With DFT (r2SCAN), we obtain for Hf<sub>5</sub>ZrN<sub>5</sub> [C2/m] an unscreened plasma frequency ω<sub>p</sub> from the r²SCAN functional of 4.11 eV, a 300 K resistivity of 8-nm-wide square nanowires calculated with the r²SCAN functional of 56.8 μΩ cm, a Ziman resistivity ρ<sub>e</sub>-ph at T = 77 K (r²SCAN) of 4.35 μΩ cm, an electron momentum relaxation time at room temperature (Drude model) of 7.74 fs, a temperature coefficient of resistivity (TCR) due to electron-phonon scattering at room temperature, calculated with r2SCAN of 0.423 % per K and a ratio of the largest to the smallest principal resistivity calculated with r2SCAN of 1.44. With Meep, on r2SCAN, we obtain for Gd<sub>4</sub>SiS<sub>3</sub> [R-3m] a WGP ER (λ = 193 nm) of 31.0 dB and a wire-grid polarizer transmittance at 193 nm of 27 %. Calculations on TaCoB<sub>2</sub> [Pnma] with DFT (r2SCAN) yield a principal plasma energy ratio ħω_p,mid/ħω_p,max of 0.98, a solar-weighted absorptance of a planar surface of 43 %, a visible light transmittance of a film 10 nm thick of 27 %, a plasmonic quality factor −ε<sub>1</sub>/ε<sub>2</sub> at 555 nm of 0.00, a spectral reflectance at 555 nm of 48 % and a reflectivity difference ΔR between polarisations at λ = 555 nm of 7 points. Calculations on MnFe<sub>3</sub>Si<sub>4</sub> [R3] (gap: HSE06, wavelength: 248, period: 100, width: 30, height: 125) with r2SCAN, with independent particles yield a film refractive index at 248 nm of 3.10 and a film extinction coefficient at 248 nm of 1.76. With hybrid DFT (HSE06), we obtain for KGeIO<sub>6</sub> [P312] an optical dielectric constant of 2.76, a lowest optical phonon frequency at Γ of 102 cm⁻¹ and an ω<sub>max</sub>(Γ) with LO–TO splitting of 774 cm⁻¹. Experiment gives W (Im-3m) a work function of 4.38 eV (single crystal, (111) face, Richardson plot slope, thermionic emission). With DFT (r2SCAN), we obtain for the A15 W (111) surface a work function φ of 4.33 eV. With DFT (r2SCAN), we obtain for Co<sub>5</sub>Al<sub>4</sub>Ge [P4/mmm] an E<sub>f</sub> of -0.41 eV/atom. Calculations on BaTl<sub>2</sub>Pb<sub>4</sub> [C2/m] with DFT (r2SCAN) yield a magnetization M of 0.00 Bohr magnetons per atom. With DFT (r2SCAN), we obtain for Sr2ZnIrO6 [P21/c] a site magnetic moment (max.) of 1.15 μB, a saturation magnetisation μ_0M_s of 0.00 T and an energy by which FM order is favored over the best competing order of -40 meV per magnetic atom. Calculations on SrCuN [Pnma] with r2SCAN+rVV10 yield a bulk modulus of 77 GPa. Calculations on the CaTi<sub>2</sub>O<sub>5</sub> (010) surface [Cmcm] with DFT (r2SCAN) yield a surface formation energy of 0.92 J/m2. With hybrid DFT (HSE06), we obtain for olivine-type Ca<sub>2</sub>GeO<sub>4</sub> a calculated band gap of 5.44 eV.